potassium nickel plutonium selenide KNiPuSe<sub>3</sub> in No. 11 by r²SCAN+rVV10 → heat of formation -1.28 eV atom⁻¹